First-principles data

Task: estimate the DFT (r2SCAN) result for a neutral V_{Cu} center (12-fold site) in Cu5AlP (space group P4/mmm, #123) (28-site supercell).
Answer: mean outward shift of the defect site's first shell of neighbours -0.006 Å and largest shift of a host atom 0.106 Å

Q: What does DFT (r2SCAN) give for a neutral V_{La} center in MgLa2Au3Ga4 (space group P-4m2, #115) (30-site supercell)?
A: The mean outward shift of the defect site's first shell of neighbours is -0.015 Å and the largest shift of a host atom is 0.084 Å.

Q: What does DFT (r2SCAN) give for a neutral V_{Ru} center in Sc3RuPd2 (space group P4/mmm, #123) (24-site supercell)?
A: The mean outward shift of the defect site's first shell of neighbours is 0.008 Å and the largest shift of a host atom is 0.074 Å.

Q: What does DFT (PBEsol) give for a neutral Vac_{V} center in Cu3VS4 (space group I-42m, #121) (32-site supercell)?
A: The mean outward shift of the defect site's first shell of neighbours is -0.138 Å and the largest shift of a host atom is 0.197 Å.

Task: estimate the DFT (r2SCAN) result for a neutral Y vacancy (site 1 of 2) in Y3Cu4Si2 (space group C2/m) (27-atom cell).
Answer: mean outward shift of the defect site's first shell of neighbours -0.069 Å and largest shift of a host atom 0.135 Å

Task: estimate the r2SCAN+rVV10 result for a neutral V_{H} center (site 1 of 2) in GeSH2 (space group Cm, #8) (36-site supercell).
Answer: mean outward shift of the defect site's first shell of neighbours 0.180 Å and largest shift of a host atom 1.708 Å

Q: What does DFT (r2SCAN) give for a neutral In_{As} center (site 4 of 4) in In7PAs4Sb2 (space group R3m, #160) (42-site supercell)?
A: The mean outward shift of the defect site's first shell of neighbours is 0.099 Å and the largest shift of a host atom is 0.139 Å.

Q: What does DFT (r2SCAN) give for a neutral V_{Sn} center (next to 3 Rh) in Mg4IrRhSn2 (space group P-6m2, #187) (32-site supercell)?
A: The mean outward shift of the defect site's first shell of neighbours is 0.070 Å and the largest shift of a host atom is 0.221 Å.

Task: estimate the DFT (PBEsol) result for a neutral V_{Sm} center in SmBi2O4Br (space group P4/mmm, #123) (32-site supercell).
Answer: mean outward shift of the defect site's first shell of neighbours 0.168 Å and largest shift of a host atom 0.175 Å

Task: estimate the DFT (PBEsol) result for a neutral Co-on-Si antisite in GdCo2Si2 (space group I4/mmm) (40-atom cell).
Answer: mean outward shift of the defect site's first shell of neighbours -0.042 Å and largest shift of a host atom 0.055 Å

Q: What does DFT (r2SCAN) give for a neutral Ba vacancy in BaCu2Sb2 (space group P4/nmm) (30-atom cell)?
A: The mean outward shift of the defect site's first shell of neighbours is -0.047 Å and the largest shift of a host atom is 0.145 Å.

Q: What does DFT (r2SCAN) give for a neutral Vac_{C} center (next to 6 V) in NbVC (space group P3m1, #156) (36-site supercell)?
A: The mean outward shift of the defect site's first shell of neighbours is 0.055 Å and the largest shift of a host atom is 0.064 Å.

Q: What does DFT (r2SCAN) give for a neutral V_{Ga} center (site 1 of 3) in Y2CoNi3Ga4 (space group P-4m2, #115) (30-site supercell)?
A: The mean outward shift of the defect site's first shell of neighbours is -0.779 Å and the largest shift of a host atom is 0.780 Å.

Q: What does DFT (r2SCAN) give for a neutral V_{Y} center in Mg3Y3Ir2Zn (space group P31m, #157) (27-site supercell)?
A: The mean outward shift of the defect site's first shell of neighbours is -0.160 Å and the largest shift of a host atom is 2.881 Å.

Task: estimate the DFT (r2SCAN) result for a neutral V_{Ti} center (4-fold site) in Ti3SiO8 (space group Cm, #8) (36-site supercell).
Answer: mean outward shift of the defect site's first shell of neighbours 0.085 Å and largest shift of a host atom 0.353 Å

Task: estimate the DFT (r2SCAN) result for a neutral V_{Sc} center in ScHfMo4 (space group F-43m, #216) (24-site supercell).
Answer: mean outward shift of the defect site's first shell of neighbours -0.006 Å and largest shift of a host atom 0.011 Å

Task: estimate the DFT (r2SCAN) result for a neutral V_{Au} center in YRhAu2 (space group P4/mmm, #123) (32-site supercell).
Answer: mean outward shift of the defect site's first shell of neighbours -0.033 Å and largest shift of a host atom 0.103 Å

Task: estimate the DFT (r2SCAN) result for a neutral V_{Te} center (site 2 of 3) in Zn8SSe4Te3 (space group Pm, #6) (32-site supercell).
Answer: mean outward shift of the defect site's first shell of neighbours -0.112 Å and largest shift of a host atom 0.809 Å

Q: What does DFT (r2SCAN) give for a neutral V_{Mo} center (site 3 of 3) in Nb6Mo5Mn (space group Immm, #71) (24-site supercell)?
A: The mean outward shift of the defect site's first shell of neighbours is -0.048 Å and the largest shift of a host atom is 0.069 Å.

Q: What does hybrid DFT (HSE06) give for a neutral V_{Ti} center in In2TiO5 (space group Cmcm, #63) (32-site supercell)?
A: The mean outward shift of the defect site's first shell of neighbours is -0.010 Å and the largest shift of a host atom is 0.763 Å.

Q: What does DFT (r2SCAN) give for a neutral Ti_{Al} center in TiMo5PtAl (space group Pmm2, #25) (32-site supercell)?
A: The mean outward shift of the defect site's first shell of neighbours is 0.016 Å and the largest shift of a host atom is 0.040 Å.

Task: estimate the DFT (r2SCAN) result for a neutral Pt vacancy (next to 1 Au and 11 Pt) in Pt8Au (space group I4/mmm) (27-atom cell).
Answer: mean outward shift of the defect site's first shell of neighbours -0.065 Å and largest shift of a host atom 0.103 Å

Q: What does DFT (r2SCAN) give for a neutral Ti_{Hf} center in HfWTi3C5 (space group R3m, #160) (40-site supercell)?
A: The mean outward shift of the defect site's first shell of neighbours is -0.050 Å and the largest shift of a host atom is 0.051 Å.

Q: What does DFT (r2SCAN) give for a neutral Mn_{Pd} center in MnPdCu4 (space group F-43m, #216) (24-site supercell)?
A: The mean outward shift of the defect site's first shell of neighbours is 0.005 Å and the largest shift of a host atom is 0.064 Å.

Task: estimate the DFT (r2SCAN) result for a neutral Pd_{Ca} center in Ca2Pd2Si (space group Fdd2, #43) (30-site supercell).
Answer: mean outward shift of the defect site's first shell of neighbours -0.071 Å and largest shift of a host atom 0.262 Å

Task: estimate the DFT (r2SCAN) result for a neutral V_{Hg} center in HgGeTe (space group P3m1, #156) (27-site supercell).
Answer: mean outward shift of the defect site's first shell of neighbours 0.049 Å and largest shift of a host atom 0.096 Å

Task: estimate the DFT (r2SCAN) result for a neutral Ir_{Pt} center (next to 8 Al and 4 Ir) in IrPt2Al3 (space group I4/mmm, #139) (24-site supercell).
Answer: mean outward shift of the defect site's first shell of neighbours -0.028 Å and largest shift of a host atom 0.064 Å

Q: What does DFT (r2SCAN) give for a neutral V_{Ba} center in Ba2Sr7 (space group P-3m1, #164) (36-site supercell)?
A: The mean outward shift of the defect site's first shell of neighbours is -0.205 Å and the largest shift of a host atom is 0.243 Å.

Q: What does DFT (r2SCAN) give for a neutral V_{O} center in Cu6NbO8 (space group Fm-3m, #225) (30-site supercell)?
A: The mean outward shift of the defect site's first shell of neighbours is -0.131 Å and the largest shift of a host atom is 0.405 Å.

Task: estimate the DFT (r2SCAN) result for a neutral Ti_{Nb} center in Ti3Nb2Al2C3 (space group R-3m, #166) (40-site supercell).
Answer: mean outward shift of the defect site's first shell of neighbours -0.022 Å and largest shift of a host atom 0.026 Å

Q: What does r2SCAN+D3(BJ) give for a neutral V_{S} center (site 2 of 3) in Zr2TiS6 (space group P-3m1, #164) (36-site supercell)?
A: The mean outward shift of the defect site's first shell of neighbours is 0.047 Å and the largest shift of a host atom is 0.151 Å.

Task: estimate the DFT (PBEsol) result for a neutral V_{S} center (next to 3 Ni and 1 S) in Ni3CuS8 (space group R-3, #148) (24-site supercell).
Answer: mean outward shift of the defect site's first shell of neighbours 0.100 Å and largest shift of a host atom 0.141 Å